Simulation summary

According to r²SCAN+rVV10, PbFCl-type CaHBr has a formation enthalpy of -1.55 eV atom⁻¹.

According to Boltzmann equation in r²SCAN, with Be's mass set to 65.4, ZnBeS2 [P-4m2, tetragonal] (temperature: 300, grain: 20, mass of: Be, mass: 65.4) has an orientationally averaged lattice thermal conductivity κ_lat with boundary scattering in 20 nm grains and the mass of one element changed (r²SCAN-BTE, T = 300 K) of 4.37 W/(m K).

At the r²SCAN, of the electrons alone, at long wavelengths level, MgBeSiO4 [Pnma] shows an optical anisotropy Δn of 0.017 and an index of refraction (n) of 1.650.

At the r2SCAN meta-GGA level, KSbO(OH)4 [P4/m, tetragonal] shows a density ρ of 3.29 g cm⁻³, a decomposition energy (negative if stable) of 71 meV/atom and a cohesive energy (E_coh) of 3.76 eV atom⁻¹.

At the r2SCAN meta-GGA level, Mo2O5Cl2 [Cmc21, orthorhombic] shows a bulk modulus K of 14 GPa.

According to HSE06 hybrid DFT, CuBe18BSe16S4 [P-42m, tetragonal] has a formation enthalpy of -0.91 eV atom⁻¹.

Measurements on Ga (Cmce) find a cohesive energy of 66 kcal/mol (298 K). Measurements on Ga (complex, Cmce) find a density of 5.91 g/cm³ (298 K). According to r2SCAN meta-GGA, Ga [Fm-3m, cubic] has a density ρ of 6.43 g cm⁻³, a cohesive energy (E_coh) of 2.69 eV atom⁻¹ and a D(EF) of 0.379 per eV per atom.

At the r2SCAN meta-GGA level, ZrNb2C3 [P-3m1, trigonal] shows a bulk modulus K of 284 GPa.

At the r2SCAN meta-GGA level, ScHf2ZrN4 [P4/mmm] shows a formation enthalpy of -2.03 eV atom⁻¹.

According to Boltzmann equation in r²SCAN+U, with K's mass set to 87.6, KNi2CoO6 [Cmcm, orthorhombic] (temperature: 300, mass of: K, mass: 87.6) has an off-diagonal fraction of the phonon thermal conductivity at room temperature in an r2SCAN+U BTE calculation with the mass of one atomic species changed of 1.07 %, a 4ph share of the total scattering rate of heat-carrying phonons at room temperature (r2SCAN+U phonon BTE, mass substitution on one element) of 7.2 %, a phonon mean free path at 50% cumulative lattice thermal conductivity at room temperature (BTE, r2SCAN+U, one element's mass changed) of 49.0 nm, an a-axis lattice thermal conductivity at room temperature (BTE, r2SCAN+U, atomic mass of one element modified) of 58.01 W/(m K), a b-axis lattice thermal conductivity κl at room temperature from Boltzmann transport theory in r2SCAN+U, with one element assigned a different mass of 68.10 W/(m K) and a κph ∥ c (300 K, phonon BTE, r2SCAN+U, mass of one atomic species changed) of 1.48 W/(m K).

According to r²SCAN+U, brannerite-type CdV2O6 [C2/m] has a formation enthalpy of -2.18 eV atom⁻¹.

At the r²SCAN+U level, Ge2WO6 [P42/mnm, tetragonal] shows a density ρ of 7.76 g cm⁻³ and a decomposition energy (negative if stable) of 31 meV/atom.

At the r²SCAN+rVV10, from the optical spectrum level, AlZrTe [P4/nmm] shows a free-carrier plasma energy of 4.27 eV.

At the r2SCAN meta-GGA level, the (110) surface of ZrSn2O6 [P42/mnm] shows a surface energy per unit area of 1.31 J m⁻².

According to r2SCAN meta-GGA, Ca2CrRe2O12 [C2/c, monoclinic] has a density ρ of 4.88 g cm⁻³, a decomposition energy (negative if stable) of 35 meV/atom and a cohesive energy (E_coh) of 5.60 eV atom⁻¹.

According to ensemble Monte Carlo (on r²SCAN's valleys corrected by HSE06), Li2Cd3GeTe3Se2S [P1] (bands: hse06, direction: fastest, kelvin: 300, field: 100, length: 50) has an electron peak velocity v_peak of 1.01 10⁷ cm/s, an applied field needed to bring electrons to 90% of their highest drift velocity of 73 kV/cm, a percentage fall in electron velocity from its maximum on doubling the field of 18 %, an electron drift velocity at 100 kV/cm of 1.00 10⁷ cm/s, an average carrier energy for electrons under a 100 kV/cm applied field of 0.176 eV and an average electron transit velocity for the first 50 nm traveled in a 100 kV/cm field of 1.08 10⁷ cm/s.

According to r²SCAN+U, Ra2CaWO6 [Fm-3m] has a V/N of 15.4 Å^3/atom.

According to r2SCAN meta-GGA, the (01-15) face of FeCoSi2 [R3, rhombohedral] has a surface energy per unit area of 2.37 J m⁻².

According to r2SCAN meta-GGA, the (201) face of Ge3SiO8 [C2/m, monoclinic] has a surface energy per unit area of 1.19 J m⁻².

According to r²SCAN+U, CaV2O4 [P21, monoclinic] has a density ρ of 4.08 g cm⁻³ and a decomposition energy (negative if stable) of 26 meV/atom.

At the r2SCAN meta-GGA level, Cd3In2Si2P4S4 [P-4, tetragonal] shows a V/N of 23.5 Å^3/atom.

Experiment gives BAs (F-43m) a smallest direct gap of 4.12 eV (298 K, ellipsometry). According to HSE06 hybrid DFT, wurtzite BAs has a theoretical Eg^dir of 3.02 eV.

According to r2SCAN meta-GGA, Mn3Co [Immm, orthorhombic] has a bulk modulus K of 113 GPa.

At the HSE06 hybrid DFT level, SmHgW2O8 [P-1, triclinic] (remark: 4f levels left out) shows a theoretical Eg^dir of 4.03 eV and a theoretical band-gap energy (incl. SOC) of 3.73 eV.

At the r2SCAN meta-GGA level, GdWN3 [Pna21, orthorhombic] shows a shear modulus G of 79 GPa and an E-modulus of 209 GPa.

According to r2SCAN meta-GGA, the (001) face of GdAuTi2O6 [Pmc21, orthorhombic] has a surface energy per unit area of 0.83 J m⁻².

According to a photodiode's simulation (drift-diffusion, with HSE06's gap and AMSET on r²SCAN's bands), ternary skutterudite Ge3Ir2Se3 [R-3, rhombohedral] (wavelength: 470, thickness: 500, diameter: 20, bias: 1.2, gap: HSE06, bands: semilocal) has a bandwidth (BW) as a photodiode of 27.21 GHz, a quantum efficiency η at λ = 470 nm of 100 %, a η × f_3dB of 27.18 GHz and a saturation photocurrent density of 8276.8 A/cm².

According to r²SCAN+U, Li2AgCu3O6 [C2/m] (temperature: 300) has a largest eigenvalue of κ_lat (r2SCAN+U, phonon BTE, T = 300 K) of 23.27 W/(m K), an orientation-averaged κph at room temperature with all elements monoisotopic (Boltzmann transport, r2SCAN with a Hubbard U correction) of 9.66 W/(m K), a four-phonon contribution to the total scattering rate of heat-carrying phonons at room temperature (BTE, r2SCAN+U) of 16.0 %, a phonon mean free path at 50% cumulative lattice thermal conductivity at room temperature (BTE, r2SCAN+U) of 10.8 nm, an a-axis lattice thermal conductivity κ_lat at room temperature (r2SCAN+U, phonon BTE) of 3.02 W/(m K) and a r2SCAN+U phonon thermal conductivity in the b direction at room temperature from the Boltzmann transport equation of 23.27 W/(m K).

According to HSE06 hybrid DFT, Mg3MoN4 [P-43m, cubic] has a theoretical VBM–CBM gap of 3.60 eV.

According to DD-r²SCANH with spin-orbit coupling, tolovkite (IrSbS) has a DD-r2SCANH minimum direct gap minus fundamental gap of 0.14 eV.

At the Meep, on r²SCAN with the gap of G0W0@r²SCAN level, r-BN [R3m, rhombohedral] (gap: G0W0, wavelength: 193, period: 100, width: 30, height: 150) shows a wire-grid polarisation extinction ratio for 193 nm light of 0.2 dB and a wire-grid polarizer transmittance at 193 nm of 95 %.

According to Boltzmann equation in the hybrid HSE06, SmB3O6 [C2/c, monoclinic] has a wave-like tunneling fraction of κL at room temperature from the Boltzmann transport equation with HSE06 of 12.21 %, a ratio of κL along the most conductive direction to that along the least conductive at room temperature (Boltzmann transport, HSE06) of 3.81, a κL along the lowest-κ direction at room temperature (HSE06, BTE) of 1.93 W/(m K), a mean frequency-normalised phonon linewidth at room temperature from HSE06 Boltzmann transport of 2.50 % and a Tr(κph)/3 at room temperature at the HSE06 level of 3.9 W/(m K).